{"compound": "monoclinic NaLu3Si2O9", "space_group": "P2_1/c", "method": "r²SCAN", "density [g/cm³]": 6.52, "energy above competing phases [meV/atom]": 47, "cohesive energy [eV/atom]": 6.64}
{"compound": "tetragonal Fe2CoNi5", "space_group": "I4/mmm", "system": "(101) surface plane", "method": "r²SCAN", "surface energy [J/m2]": 2.34}